DFT results

formula  space group  case  theory  remark  result
SrNi3O4  Cmmm  -  WC  -  density of states within about 0.2 eV of the Fermi level 0.636 states/eV per atom; spin polarisation near the Fermi level -73.93 %; largest spin moment on one atom 0.951 μB
Zn<sub>4</sub>SeTe<sub>3</sub>  Cmmm  -  PBEsol  -  density of states within about 0.2 eV of the Fermi level 0.438 states/eV per atom; shear modulus (Hill average) 25.02 GPa; Young's modulus (Hill average) 66.89 GPa; Poisson's ratio (Hill average) 0.337; longitudinal speed of sound in a polycrystal 3.823 km/s; transverse speed of sound in a polycrystal 1.898 km/s
Ti2W2Cu3  P3m1  -  r²SCAN+SOC  -  density of states within about 0.2 eV of the Fermi level 0.764 states/eV per atom
RuGaCl6  R-3  -1.5% biaxial strain in the (0001) plane  PBEsol  -  density of states within about 0.2 eV of the Fermi level 0.559 states/eV per atom; spin polarisation near the Fermi level -57.20 %; largest spin moment on one atom 0.610 μB; energy relative to the unstrained cell 1.997 meV/atom; mean in-plane stress, positive in tension -1.092 GPa
C15 EuRh<sub>2</sub>  -  biaxial ε<sub>∥</sub> = -2.4%, (001) plane  PBEsol  -  density of states within about 0.2 eV of the Fermi level 2.568 states/eV per atom; spin polarisation near the Fermi level 76.26 %; largest spin moment on one atom 6.615 μB; energy relative to the unstrained cell 12.70 meV/atom; mean in-plane stress, positive in tension -5.024 GPa
Ge<sub>3</sub>SSe<sub>3</sub>Te<sub>2</sub>  P3m1  -  rev-vdW-DF2  -  density of states within about 0.2 eV of the Fermi level 0.517 states/eV per atom
KGeO  I4/mmm  on the lattice of RbGeO  LDA  -  density of states within about 0.2 eV of the Fermi level 0.294 states/eV per atom
CrSn<sub>2</sub>  P6<sub>2</sub>22  biaxial ε<sub>∥</sub> = +0.75%, (0001) plane  v2-sregTM  -  density of states within about 0.2 eV of the Fermi level 0.624 states/eV per atom; spin polarisation near the Fermi level 0.09 %; largest spin moment on one atom 2.939 μB
ε-Ti2N  P42/mnm  -  HSE06  -  density of states within about 0.2 eV of the Fermi level 0.349 states/eV per atom
YRu2GeSi  I4mm  -  PBEsol  -  density of states within about 0.2 eV of the Fermi level 0.543 states/eV per atom
D019 MoCo<sub>3</sub>  -  biaxial ε<sub>∥</sub> = +1%, (0001) plane  PBEsol  -  density of states within about 0.2 eV of the Fermi level 0.825 states/eV per atom; spin polarisation near the Fermi level -2.43 %; largest spin moment on one atom 0.314 μB; energy relative to the unstrained cell 3.963 meV/atom; mean in-plane stress, positive in tension 5.697 GPa
V2Ir3Zn  P4/mmm  at 4.5 GPa  rSCAN  -  density of states within about 0.2 eV of the Fermi level 0.851 states/eV per atom
V<sub>3</sub>Fe<sub>2</sub>  P4/mmm  -  r2SCAN  doubtful  density of states within about 0.2 eV of the Fermi level 0.856 states/eV per atom; spin polarisation near the Fermi level 33.57 %; largest spin moment on one atom 1.900 μB
Au<sub>4</sub>Ni  I4/mmm  in the Pd<sub>4</sub>Ni lattice  r2SCAN  -  density of states within about 0.2 eV of the Fermi level 0.437 states/eV per atom
YAgAl  P-62m  -  WC  -  density of states within about 0.2 eV of the Fermi level 0.630 states/eV per atom
NaCl-type cadmium(II) telluride  -  under uniaxial strain of +1.6% in the [001] direction, other dimensions fixed  SCAN  -  density of states within about 0.2 eV of the Fermi level 0.439 states/eV per atom; mean Fermi velocity 5.235 10⁵ m/s
Sc2PbSb  Cmcm  -  r²SCAN+SOC  -  density of states within about 0.2 eV of the Fermi level 0.391 states/eV per atom
yttrium hypocarbide electride  R-3m  biaxial ε<sub>∥</sub> = +1.5%, (10-10) plane  PBEsol  -  density of states within about 0.2 eV of the Fermi level 0.925 states/eV per atom; mean Fermi velocity 2.324 10⁵ m/s; energy relative to the unstrained cell 3.627 meV/atom; mean in-plane stress, positive in tension 1.759 GPa
UCu<sub>2</sub>As<sub>2</sub>  P-3m1  -  HSEsol  -  density of states within about 0.2 eV of the Fermi level 0.122 states/eV per atom; spin polarisation near the Fermi level 99.80 %; largest spin moment on one atom 1.894 μB
Nb<sub>6</sub>NiAu  Pm-3  -  r2SCAN  -  density of states within about 0.2 eV of the Fermi level 1.263 states/eV per atom; shear modulus (Hill average) 79.51 GPa; Young's modulus (Hill average) 209.5 GPa; elastic constant C11 357.1 GPa; elastic constant C12 108.6 GPa; elastic constant C44 58.51 GPa
Cs<sub>2</sub>WOBr<sub>5</sub>  I4mm  -  PBEsol  doubtful: a missing or small moment may come from starting with too little spin, or none  density of states within about 0.2 eV of the Fermi level 0.418 states/eV per atom
EuGe2-type barium silicide  -  -  vdW-DF3-opt1  -  density of states within about 0.2 eV of the Fermi level 0.325 states/eV per atom; mean Fermi velocity 5.624 10⁵ m/s
Ti<sub>2</sub>Sn  P6<sub>3</sub>/mmc  -  PBEsol  -  density of states within about 0.2 eV of the Fermi level 0.604 states/eV per atom; shear modulus (Hill average) 64.81 GPa; Young's modulus (Hill average) 165.9 GPa; elastic constant C11 225.7 GPa; elastic constant C12 111.3 GPa; elastic constant C13 46.75 GPa
NiAs-type NbS  P63/mmc  -  WC  -  density of states within about 0.2 eV of the Fermi level 0.675 states/eV per atom; mean Fermi velocity 5.122 10⁵ m/s